According to rVV10, CrTa₂S₆ [C2/m] has an E_f of -1.04 eV/atom.